With DFT (PBE), we obtain for Tl2BiF5 [C2/c] a crystallographic density D_x of 7.03 g/cm^3, a decomposition energy (negative if stable) of -2 meV per atom and a cohesion energy of 3.64 eV per atom.